Computed values

PbSiGe$_{2}$ in P3m1, No. 156 | GGA-PBE | density: 5.790 g/cm³ | mean distance to the nearest neighbour: 2.532 Å | lattice constant a: 4.232 Å | lattice constant c: 14.07 Å | mean distance from the Pb site to its 4 nearest neighbours: 2.690 Å
Co$_{2}$MnB in Pnma, No. 62 | GGA-PBEsol | density: 8.166 g/cm³ | mean distance to the nearest neighbour: 2.050 Å | lattice constant a: 5.236 Å | lattice constant b: 6.484 Å | lattice constant c: 4.399 Å | mean distance from the Mn site to its 2 nearest neighbours: 2.133 Å
Ba2Sc4ZrTiO12 in Pm | GGA-PBEsol | density: 5.236 g/cm³ | mean distance to the nearest neighbour: 2.097 Å | lattice constant a: 5.417 Å | lattice constant b: 8.095 Å | lattice constant c: 5.689 Å | β of the conventional cell: 92.91 °
GaSc$_{2}$YN$_{4}$ in R3m, No. 160 | GGA-PBE | density: 5.325 g/cm³ | mean distance to the nearest neighbour: 2.259 Å | lattice constant a: 3.248 Å | lattice constant c: 31.18 Å | mean distance from the Ga site to its 6 nearest neighbours: 2.219 Å
In$_{2}$CdAg$_{2}$S$_{5}$ in P3m1, No. 156 | PBE+D3(BJ) | density: 4.677 g/cm³ | mean distance to the nearest neighbour: 2.464 Å | lattice constant a: 4.085 Å | mean distance from the Cd site to its first shell of neighbours: 2.496 Å
Sn2SbTaO6 in Pmm2 | r²SCAN+rVV10 | density: 6.851 g/cm³ | mean distance to the nearest neighbour: 2.032 Å | lattice constant a: 3.876 Å | lattice constant b: 7.961 Å | lattice constant c: 4.996 Å | mean distance from the Sb site to its 5 nearest neighbours: 2.213 Å
Ti3Ni5 in Im-3m | GGA-PBEsol | density: 7.421 g/cm³ | mean distance to the nearest neighbour: 2.514 Å | lattice constant a: 5.805 Å | mean distance from the Ni site to its 8 nearest neighbours: 2.514 Å
YAgCs$_{2}$Cl$_{6}$ in Fm$\bar{3}$m, No. 225 | GGA-PBEsol | density: 3.802 g/cm³ | mean distance to the nearest neighbour: 2.839 Å | lattice constant a: 10.57 Å | mean distance from the Y site to its 6 nearest neighbours: 2.606 Å; vs expt.: a = 10.698 Å (cubic elpasolite (K2NaAlF6 type))